r2SCAN meta-GGA gives the (10-13) surface of Nb4CAs3 (space group P63/mmc) an E_surf of 2.13 J m⁻².
Measurements on BaSiO3 (amorphous) find a formation enthalpy of -376 kcal/mol (298 K, glassy). r2SCAN meta-GGA predicts that BaSiO3 (space group R-3m) has a formation enthalpy of -2.99 eV atom⁻¹.
r2SCAN meta-GGA predicts that Na2ZnSn4Ge(102) (space group I-42d) has an E_surf of 0.62 J m⁻².
derived from AMSET without the carriers' screening of phonons (r²SCAN's bands fitted to HSE06's, with spin-orbit coupling), and from the phonons' Boltzmann equation (r²SCAN) gives BaSnS3 (space group Pnma) (temperature: 300) a dimensionless figure of merit at 900 K, optimized over hole concentration, with the phonon thermal conductivity scaled from 300 K of 0.38.
r2SCAN meta-GGA predicts that Cs5SnP3 (space group C2/m) has a magnetization M of 0.00 Bohr magnetons per atom.
r2SCAN meta-GGA predicts that CsHgSbTe3 (space group P21/c) has a ρ of 5.87 g/cc, an energy relative to competing phases of -25 meV/atom and a cohesive energy of 2.28 eV atom⁻¹.
r²SCAN+U+rVV10 predicts that CsK3Fe4Si4O16 (space group P21) has an atomic volume of 15.1 Å³/atom.
In experiments on PbSeO3 (P21/m), the density is 7.07 g/cm³ (molybdomenite, monoclinic, directly measured density). r²SCAN+rVV10 gives molybdomenite (PbSeO3) a ρ of 7.14 g/cc, an energy relative to competing phases of -63 meV/atom and a cohesive energy of 4.03 eV atom⁻¹.
r2SCAN meta-GGA gives ordered KIn0.5Ga0.5Sn2 (space group Cc) (temperature: 300) a κL along c at 300 K (r2SCAN-BTE) of 1.13 W/m-K.
QSGW with the vertex predicts that BAsO3 (space group Cc) has an Eg (QSGW with vertex corrections) of 8.07 eV and a vertex-corrected QSGW direct band gap of 8.50 eV.
DFT (PBEsol) gives NbV2 (space group Fd-3m) a magnetization M of 0.00 Bohr magnetons per atom.
r²SCAN+rVV10 predicts that MgVS2 (space group R-3m) (temperature: 300) (remark: without scattering by spins) has a largest principal value of the r2SCAN BTE lattice thermal conductivity tensor at 300 K of 12.40 W/m-K, an isotope-pure κph at T = 300 K, averaged over directions (BTE, r2SCAN) of 12.67 W/m-K, a BTE-calculated LTC along the a axis at 300 K using r2SCAN of 12.40 W/m-K, a r2SCAN lattice thermal conductivity κL in the b direction at 300 K from the phonon Boltzmann equation of 12.40 W/m-K and a κL along c at 300 K (r2SCAN-BTE) of 12.24 W/m-K.
r2SCAN meta-GGA gives Nb6MoB8C3 (space group P-3m1) a magnetization M of 0.00 Bohr magnetons per atom.
r2SCAN meta-GGA gives TaPtAl (space group F-43m) (temperature: 300) a largest principal value of the r2SCAN BTE lattice thermal conductivity tensor at 300 K of 57.91 W/m-K, an isotope-pure κph at T = 300 K, averaged over directions (BTE, r2SCAN) of 58.73 W/m-K, a four-phonon scattering fraction for heat-carrying modes at 300 K from the Boltzmann transport equation with r2SCAN of 6.4 %, a Λ50 at 300 K (phonon BTE, r2SCAN) of 158.3 nm, a BTE-calculated LTC along the a axis at 300 K using r2SCAN of 57.91 W/m-K and a r2SCAN lattice thermal conductivity κL in the b direction at 300 K from the phonon Boltzmann equation of 57.91 W/m-K.
DD-r²SCANH with spin-orbit coupling gives Rb2SnCl2F2 (space group Pnma) an energy by which the lowest direct gap exceeds the band gap with the DD-r2SCANH functional of 0.14 eV.
r2SCAN meta-GGA predicts that Ta5AlGe2 (space group I4/mcm) has a current spin polarization (I_maj − I_min)/(I_maj + I_min) of 0.00 %, a minimum directional plasma frequency of 2.30 eV, a maximum directional plasma frequency ωp,max of 2.51 eV, a resistivity–MFP product of 41.3 10⁻¹⁶ Ω m², a resistivity times electron mean free path along the axis where the product is smallest of 38.7 10⁻¹⁶ Ω m² and a ρλ along the worst axis of 42.7 10⁻¹⁶ Ω m².
r²SCAN+D4 predicts that PtAl2V2Te7 (space group P3m1) (temperature: 300) has a four-phonon scattering fraction for heat-carrying modes at 300 K from the Boltzmann transport equation with r2SCAN of 8.0 % and a Λ50 at 300 K (phonon BTE, r2SCAN) of 78.6 nm.
HSE06 hybrid DFT gives Sr3Ga3N5 (space group P-1) a theoretical energy band gap of 2.58 eV.
r2SCAN meta-GGA gives Ca2NiCoN2 (space group P42/mnm) a ρ of 4.26 g/cc, a cohesive energy of 4.58 eV atom⁻¹ and a density of states at the Fermi level of 0.233 per eV per atom.
Boltzmann equation in r²SCAN+rVV10 predicts that BaSe2 (space group C2221) (temperature: 300) has a lattice thermal conductivity (κxx + κyy + κzz)/3 at 300 K (r2SCAN, BTE) of 1.45 W/m-K, a κ_lat along the lowest-conductivity axis (T = 300 K, BTE, r²SCAN) of 1.27 W/m-K, a κL,max/κL,min at 300 K (r2SCAN, BTE) of 1.30, an average phonon linewidth-to-frequency ratio at 300 K from the Boltzmann transport equation with r2SCAN of 2.81 % and a Wigner coherence term as a fraction of the total lattice thermal conductivity at 300 K (r2SCAN, Boltzmann transport) of 10.97 %.
Boltzmann equation in r²SCAN predicts that SrFe2OS2 (space group Pmmn) has a Wigner coherence term as a fraction of the total lattice thermal conductivity at 300 K (r2SCAN, Boltzmann transport) of 3.27 % and an average frequency-normalised phonon broadening at 300 K at the r2SCAN level of 2.0 %.
r2SCAN meta-GGA gives KNa5AlAs3 (space group P-1) an incompressibility of 26 GPa.
r2SCAN meta-GGA gives BaFe2S3 (space group Pmc21) a shear modulus μ of 21 GPa and a Young's modulus of elasticity of 53 GPa.
r2SCAN meta-GGA gives HfTa9Nb2C6 (space group P31m) an incompressibility of 256 GPa.
r2SCAN meta-GGA gives Ti3N2Se (space group P-6m2) a ρ of 5.90 g/cc, a cohesive energy of 5.88 eV atom⁻¹ and a density of states at the Fermi level of 0.712 per eV per atom.
r2SCAN meta-GGA predicts that Tl2Ca2O5(132) (space group Cmcm) has an E_surf of 0.82 J m⁻².
r2SCAN meta-GGA predicts that RaTcO3 (space group R-3m) has a ρ of 8.38 g/cc, an energy relative to competing phases of 6 meV/atom and a cohesive energy of 5.58 eV atom⁻¹.
anisotropic Eliashberg theory in r²SCAN predicts that ZrNbC2 (space group R-3m) (spin-orbit: if heavy) has an anisotropic Eliashberg Tc (r2SCAN, with any spin-orbit correction) of 6.8 K.
r2SCAN meta-GGA predicts that Ca2ScN2 (space group P-3m1) (spin-orbit: if heavy) has an electrical resistivity of a square nanowire 8 nm wide at 300 K (r2SCAN, with any SOC correction) of 24.0 micro-ohm cm.
DFT (PBEsol) predicts that Ti3TaN4 (space group Pm-3m) has a magnetization M of 0.00 Bohr magnetons per atom.
DFT (PBEsol) gives Th5As4Se (space group I4/m) an incompressibility of 110 GPa.
r²SCAN, from the optical spectrum predicts that Mg7TiNbO6N3 (space group P3m1) has a plasma frequency of the conduction electrons of 2.44 eV.